When PbAl2S4 (space group I422) is calculated with GGA-PBEsol, the lowest zone-center optical phonon frequency (negative if imaginary) is 14.90 1/cm.
When CrGa2 (space group P6/mmm) is calculated with PBEsol+SOC, the magnetic moment per atom is 0.9 μB/atom.
Experiment gives Fe3Ga (Fm-3m) an ordered moment of 1.5 μB (for Fe, 298 K, site A). We ran r²SCAN+rVV10 on L12 Fe3Ga and found that its density of states within about 0.2 eV of the Fermi energy is 0.389 states/eV per atom, its average band velocity magnitude at E_F is 3.528 10⁵ m/s, its spin polarization ratio near the Fermi energy is -47.02 % and its largest atomic spin magnetic moment is 2.537 μ_B.
When CuAu-ordered Ga2PAs (space group P-4m2) is calculated with r²SCAN+rVV10, the mean atomic volume is 21 Å^3/atom.